In₂AlP₂As (#156), biaxial ε∥ = +1.6%, (0001) plane; PET-OMAD-S (machine-learned potential); cell volume per atom 25.1 Å³/atom
germanium ditelluride (#186); r2SCAN+rVV10; cell volume per atom 27.3 Å³/atom
Rh3Zn (Imm2), +1.5% biaxial strain in the (100) plane; PET-MAD-S 1.6 (machine-learned potential); cell volume per atom 13.9 Å³/atom
Ti₄AuIn₃ (#123); r2SCAN; cell volume per atom 18.4 Å³/atom
InGaAs₂ (#166); CHGNet 0.3.0 (machine-learned potential); cell volume per atom 22.1 Å³/atom
Pb₄MnSe₂Te₃ (#107), biaxial ε∥ = -1.2%, (001) plane; r2SCAN+rVV10 (remark: not the ground state); cell volume per atom 29.7 Å³/atom
Sr₂CoN₂O₈ (#12), P = 8 GPa; r2SCAN (remark: doubtful: the cells may be in different spin or electronic states, so their differences needn't come from the stated change); cell volume per atom 11.9 Å³/atom
Co₅Ni₂Si₂Ge₂ (#156), +2% [112̄0] uniaxial strain; PBEsol; cell volume per atom 11.4 Å³/atom
ZnCd7SeTe7 (Pmm2); HSE06; cell volume per atom 33.7 Å³/atom
Ba₃ZnP₂O (#123), P = 4.5 GPa; HSE06; cell volume per atom 28.4 Å³/atom
Pd2TeSeS2 (P1); PBEsol; cell volume per atom 21.2 Å³/atom
CsLiIn₄Bi₂ (#156); MACE-MPA-0 (machine-learned potential); cell volume per atom 34.6 Å³/atom
CsRb₂RhO₄ (#119), -2% [001] uniaxial strain; CHGNet 0.3.0 (machine-learned potential); cell volume per atom 22.7 Å³/atom
RuCu₄Au₄ (#139); HSE06; cell volume per atom 15.0 Å³/atom
Nb₅Sb (#65); PET-OMat-S (machine-learned potential); cell volume per atom 18.7 Å³/atom
NpNi₂Ge₂ (#123); r2SCAN; cell volume per atom 16.1 Å³/atom